Simulation summary

Li2TaNbO6 [R-3] was studied in GGA-PBE, where its hole conductivity effective mass (directional harmonic mean) equals 1.721 m0.
Within PBE+D3(BJ), a sheet of CuAlI4 (remark: doubtful) is found to have a hole conductivity effective mass (directional harmonic mean) of 0.827 m0.